First-principles data

At the HSE level, Sc_Al-V_Al in AlN (aluminium nitride) (charge -2, spin 1/2, about C1 symmetry, nucleus: Al with 4 N at 1.86 to 1.89 Å, 1.89 Å from the atom with the most spin) (remark: the isotropic part lacks core polarization) shows a ²⁷Al Fermi contact coupling A_iso of -25.7 MHz and a ²⁷Al dipolar hyperfine coupling b (A∥ = a_iso + 2b) of 1.28 MHz.
According to PBEsol on HSE06 geometries, Hf_Al-Hᵢ in corundum (aluminium oxide) (charge -1, spin 1/2, about C1 symmetry, nucleus: Al with 6 O at 1.83 to 1.98 Å, 3.66 Å from the atom with the most spin) (remark: the isotropic part lacks core polarization) has a ²⁷Al Fermi contact coupling A_iso of 46.2 MHz and a ²⁷Al dipolar hyperfine coupling b (A∥ = a_iso + 2b) of 0.72 MHz.